Simulation summary

Formula, Symmetry, Method, Enthalpy of formation [eV per atom]
Tl2CdGeBr6, R3, r²SCAN+rVV10, -0.84
SrCrNiP2, I-4m2, r2SCAN, -0.88